DFT results

wurtzite cadmium(II) selenide (No. 186) by GGA-PBEsol -> computed smallest direct gap 0.531 eV [expt.: band gap 1.7 eV (hexagonal)]